{"compound": "Ge", "system": "single vacancy complexed with interstitial hydrogen, energetically preferred configuration in each charge state", "method": "HSE", "lowest principal value of the elastic dipole (positive if it expands the crystal) (charge 0) [eV]": -13.6, "middle principal value of the elastic dipole (positive if it expands the crystal) (charge 0) [eV]": -2.7, "highest principal value of the elastic dipole (positive if it expands the crystal) (charge 0) [eV]": 3.7}
{"compound": "hexagonal La₂O₃", "system": "aluminum-for-lanthanum substitution complexed with a nitrogen-for-oxygen substitution, energetically preferred configuration in each charge state", "method": "r²SCAN", "remark": "the supercell may bias an open shell's anisotropy; not checked against measurements", "lowest principal value of the elastic dipole (positive if it expands the crystal) (charge +2, Fermi level at the valence band top) [eV]": -11.2, "middle principal value of the elastic dipole (positive if it expands the crystal) (charge +2, Fermi level at the valence band top) [eV]": -2.7, "highest principal value of the elastic dipole (positive if it expands the crystal) (charge +2, Fermi level at the valence band top) [eV]": 4.1}
{"compound": "AlN", "system": "gallium-for-aluminum substitution complexed with a sulfur-for-nitrogen substitution, energetically preferred configuration in each charge state", "method": "DD-r2SCAN", "remark": "not checked against measurements", "lowest principal value of the elastic dipole (positive if it expands the crystal) (charge -1, Fermi level at the valence band top) [eV]": 24.4, "middle principal value of the elastic dipole (positive if it expands the crystal) (charge -1, Fermi level at the valence band top) [eV]": 28.6, "highest principal value of the elastic dipole (positive if it expands the crystal) (charge -1, Fermi level at the valence band top) [eV]": 28.7}
{"compound": "α-Al₂O₃", "system": "calcium-for-aluminum substitution complexed with an yttrium-for-aluminum substitution, energetically preferred configuration in each charge state", "method": "HSE", "remark": "not checked against measurements", "lowest principal value of the elastic dipole (positive if it expands the crystal) (charge -1, Fermi level at the valence band top) [eV]": 21.8, "middle principal value of the elastic dipole (positive if it expands the crystal) (charge -1, Fermi level at the valence band top) [eV]": 48.8, "highest principal value of the elastic dipole (positive if it expands the crystal) (charge -1, Fermi level at the valence band top) [eV]": 51.4}
{"compound": "4H-SiC", "space_group": "P6₃mc", "system": "beryllium-for-silicon substitution complexed with a scandium-for-silicon substitution, energetically preferred configuration in each charge state", "method": "HSE", "remark": "not checked against measurements", "lowest principal value of the elastic dipole (positive if it expands the crystal) (charge 0) [eV]": -2.8, "middle principal value of the elastic dipole (positive if it expands the crystal) (charge 0) [eV]": 11.4, "highest principal value of the elastic dipole (positive if it expands the crystal) (charge 0) [eV]": 20.7}
{"compound": "zinc-blende GaAs", "space_group": "F-43m", "system": "Ga on As's site next to O on As's site, in its lowest form at each charge", "method": "DD-r2SCAN", "remark": "the spin is unsure", "lowest principal value of the elastic dipole (positive if it expands the crystal) (charge +1, Fermi level at the valence band top) [eV]": -15.1, "middle principal value of the elastic dipole (positive if it expands the crystal) (charge +1, Fermi level at the valence band top) [eV]": -5.7, "highest principal value of the elastic dipole (positive if it expands the crystal) (charge +1, Fermi level at the valence band top) [eV]": 8.2}
{"compound": "ordered Hf₀.₅Zr₀.₅O₂", "space_group": "Pc", "system": "magnesium-for-hafnium substitution complexed with a tungsten-for-hafnium substitution, atomically ordered alloy, global-minimum geometry for each charge state q", "method": "HSE", "remark": "not checked against measurements", "lowest principal value of the elastic dipole (positive if it expands the crystal) (charge 0) [eV]": -9.1, "middle principal value of the elastic dipole (positive if it expands the crystal) (charge 0) [eV]": -4.6, "highest principal value of the elastic dipole (positive if it expands the crystal) (charge 0) [eV]": 0.7}
{"compound": "monoclinic Ga₂O₃", "system": "nitrogen-for-oxygen substitution complexed with a sulfur-for-oxygen substitution, energetically preferred configuration in each charge state", "method": "HSE", "remark": "not checked against measurements", "lowest principal value of the elastic dipole (positive if it expands the crystal) (charge +3, Fermi level at the valence band top) [eV]": 6.7, "middle principal value of the elastic dipole (positive if it expands the crystal) (charge +3, Fermi level at the valence band top) [eV]": 16.4, "highest principal value of the elastic dipole (positive if it expands the crystal) (charge +3, Fermi level at the valence band top) [eV]": 30.1}
{"compound": "ZnSe", "system": "nitrogen-for-selenium substitution complexed with a selenium vacancy, energetically preferred configuration in each charge state", "method": "DD-r2SCAN", "remark": "not checked against measurements", "lowest principal value of the elastic dipole (positive if it expands the crystal) (charge +1, Fermi level at the valence band top) [eV]": -5.0, "middle principal value of the elastic dipole (positive if it expands the crystal) (charge +1, Fermi level at the valence band top) [eV]": -4.9, "highest principal value of the elastic dipole (positive if it expands the crystal) (charge +1, Fermi level at the valence band top) [eV]": -1.7}
{"compound": "sinoite (Si₂N₂O)", "system": "aluminum-for-silicon substitution complexed with an aluminum-for-silicon substitution, energetically preferred configuration in each charge state", "method": "DD-r2SCAN", "remark": "the supercell may bias an open shell's anisotropy; not checked against measurements", "lowest principal value of the elastic dipole (positive if it expands the crystal) (charge +1, Fermi level at the valence band top) [eV]": 5.7, "middle principal value of the elastic dipole (positive if it expands the crystal) (charge +1, Fermi level at the valence band top) [eV]": 10.7, "highest principal value of the elastic dipole (positive if it expands the crystal) (charge +1, Fermi level at the valence band top) [eV]": 14.2}
{"compound": "m-HfO₂", "system": "magnesium-for-hafnium substitution complexed with a tungsten-for-hafnium substitution, energetically preferred configuration in each charge state", "method": "r²SCAN", "remark": "the supercell may bias an open shell's anisotropy; not checked against measurements", "lowest principal value of the elastic dipole (positive if it expands the crystal) (charge -1, Fermi level at the valence band top) [eV]": -9.6, "middle principal value of the elastic dipole (positive if it expands the crystal) (charge -1, Fermi level at the valence band top) [eV]": -4.6, "highest principal value of the elastic dipole (positive if it expands the crystal) (charge -1, Fermi level at the valence band top) [eV]": -2.5}
{"compound": "bixbyite In₂O₃", "system": "carbon-for-oxygen substitution complexed with a molybdenum-for-indium substitution, energetically preferred configuration in each charge state", "method": "DD-r2SCAN", "remark": "not checked against measurements", "lowest principal value of the elastic dipole (positive if it expands the crystal) (charge +3, Fermi level at the valence band top) [eV]": 1.4, "middle principal value of the elastic dipole (positive if it expands the crystal) (charge +3, Fermi level at the valence band top) [eV]": 4.5, "highest principal value of the elastic dipole (positive if it expands the crystal) (charge +3, Fermi level at the valence band top) [eV]": 10.6}
{"compound": "MgO", "space_group": "Fm-3m", "system": "Ni on Mg's site, in its lowest form at each charge", "method": "HSE", "remark": "the supercell may bias an open shell's anisotropy; not checked against measurements", "lowest principal value of the elastic dipole (positive if it expands the crystal) (charge +1, Fermi level at the valence band top) [eV]": -3.4, "middle principal value of the elastic dipole (positive if it expands the crystal) (charge +1, Fermi level at the valence band top) [eV]": -3.4, "highest principal value of the elastic dipole (positive if it expands the crystal) (charge +1, Fermi level at the valence band top) [eV]": 0.6}
{"compound": "zinc blende ZnS", "system": "interstitial chlorine, in the lowest-lying minimum on its diffusion path", "method": "GGA-PBEsol", "remark": "a rival form or path lies close; not checked against measurements", "lowest principal value of the elastic dipole (positive if it expands the crystal) (charge +1, Fermi level at the valence band top) [eV]": 10.2, "middle principal value of the elastic dipole (positive if it expands the crystal) (charge +1, Fermi level at the valence band top) [eV]": 12.8, "highest principal value of the elastic dipole (positive if it expands the crystal) (charge +1, Fermi level at the valence band top) [eV]": 19.3}
{"compound": "cubic BAs", "space_group": "F-43m", "system": "interstitial N, in the lowest form on its migration path", "method": "HSE", "remark": "not checked against measurements", "lowest principal value of the elastic dipole (positive if it expands the crystal) (charge +1, Fermi level at the valence band top) [eV]": 2.2, "middle principal value of the elastic dipole (positive if it expands the crystal) (charge +1, Fermi level at the valence band top) [eV]": 8.6, "highest principal value of the elastic dipole (positive if it expands the crystal) (charge +1, Fermi level at the valence band top) [eV]": 23.8}
{"compound": "CuAu-I ordered InGaAs2", "space_group": "P-4m2", "system": "Zn on Ga's site, an ordered alloy, in its lowest form at each charge", "method": "DD-r2SCAN", "remark": "not checked against measurements", "lowest principal value of the elastic dipole (positive if it expands the crystal) (charge -1, Fermi level at the valence band top) [eV]": -1.1, "middle principal value of the elastic dipole (positive if it expands the crystal) (charge -1, Fermi level at the valence band top) [eV]": -1.1, "highest principal value of the elastic dipole (positive if it expands the crystal) (charge -1, Fermi level at the valence band top) [eV]": 1.0}
{"compound": "rutile GeO₂", "system": "iron-for-germanium substitution, energetically preferred configuration in each charge state", "method": "r²SCAN", "remark": "the supercell may bias an open shell's anisotropy; not checked against measurements", "lowest principal value of the elastic dipole (positive if it expands the crystal) (charge -1, Fermi level at the valence band top) [eV]": 4.1, "middle principal value of the elastic dipole (positive if it expands the crystal) (charge -1, Fermi level at the valence band top) [eV]": 9.4, "highest principal value of the elastic dipole (positive if it expands the crystal) (charge -1, Fermi level at the valence band top) [eV]": 10.1}
{"compound": "GaP", "system": "cadmium-for-gallium substitution complexed with a silicon-for-gallium substitution, energetically preferred configuration in each charge state", "method": "r²SCAN", "remark": "not checked against measurements", "lowest principal value of the elastic dipole (positive if it expands the crystal) (charge 0) [eV]": 2.4, "middle principal value of the elastic dipole (positive if it expands the crystal) (charge 0) [eV]": 2.9, "highest principal value of the elastic dipole (positive if it expands the crystal) (charge 0) [eV]": 3.1}
{"compound": "GaN", "system": "boron-for-gallium substitution complexed with a calcium-for-gallium substitution, energetically preferred configuration in each charge state", "method": "HSE", "remark": "not checked against measurements", "lowest principal value of the elastic dipole (positive if it expands the crystal) (charge -1, Fermi level at the valence band top) [eV]": -3.0, "middle principal value of the elastic dipole (positive if it expands the crystal) (charge -1, Fermi level at the valence band top) [eV]": -1.9, "highest principal value of the elastic dipole (positive if it expands the crystal) (charge -1, Fermi level at the valence band top) [eV]": 13.0}
{"compound": "Si", "system": "gold on a lattice site complexed with interstitial hydrogen, energetically preferred configuration in each charge state", "method": "r²SCAN", "lowest principal value of the elastic dipole (positive if it expands the crystal) (charge -1, Fermi level at the valence band top) [eV]": -1.1, "middle principal value of the elastic dipole (positive if it expands the crystal) (charge -1, Fermi level at the valence band top) [eV]": 1.8, "highest principal value of the elastic dipole (positive if it expands the crystal) (charge -1, Fermi level at the valence band top) [eV]": 8.3}
{"compound": "rhombohedral LaAlO3", "space_group": "R-3c", "system": "Sn on Al's site, in its lowest form at each charge", "method": "DD-r2SCAN", "remark": "rough, as the host's stress is far from linear; not checked against measurements", "lowest principal value of the elastic dipole (positive if it expands the crystal) (charge -1, Fermi level at the valence band top) [eV]": 14.2, "middle principal value of the elastic dipole (positive if it expands the crystal) (charge -1, Fermi level at the valence band top) [eV]": 26.8, "highest principal value of the elastic dipole (positive if it expands the crystal) (charge -1, Fermi level at the valence band top) [eV]": 48.8}
{"compound": "InP", "system": "phosphorus-on-indium antisite complexed with a phosphorus-on-indium antisite, energetically preferred configuration in each charge state", "method": "DD-r2SCAN", "lowest principal value of the elastic dipole (positive if it expands the crystal) (charge +2, Fermi level at the valence band top) [eV]": -18.9, "middle principal value of the elastic dipole (positive if it expands the crystal) (charge +2, Fermi level at the valence band top) [eV]": -18.1, "highest principal value of the elastic dipole (positive if it expands the crystal) (charge +2, Fermi level at the valence band top) [eV]": 1.1}
{"compound": "HfSiO₄", "space_group": "I4₁/amd", "system": "aluminum-for-silicon substitution complexed with a titanium-for-hafnium substitution, energetically preferred configuration in each charge state", "method": "DD-r2SCAN", "remark": "the supercell may bias an open shell's anisotropy; not checked against measurements", "lowest principal value of the elastic dipole (positive if it expands the crystal) (charge +1, Fermi level at the valence band top) [eV]": -5.5, "middle principal value of the elastic dipole (positive if it expands the crystal) (charge +1, Fermi level at the valence band top) [eV]": -2.1, "highest principal value of the elastic dipole (positive if it expands the crystal) (charge +1, Fermi level at the valence band top) [eV]": 5.8}
{"compound": "alpha-quartz SiO₂", "space_group": "P3₂21", "system": "boron-for-silicon substitution complexed with a gallium-for-silicon substitution, energetically preferred configuration in each charge state", "method": "r²SCAN", "remark": "the supercell may bias an open shell's anisotropy; not checked against measurements", "lowest principal value of the elastic dipole (positive if it expands the crystal) (charge -1, Fermi level at the valence band top) [eV]": -4.5, "middle principal value of the elastic dipole (positive if it expands the crystal) (charge -1, Fermi level at the valence band top) [eV]": -0.9, "highest principal value of the elastic dipole (positive if it expands the crystal) (charge -1, Fermi level at the valence band top) [eV]": 2.7}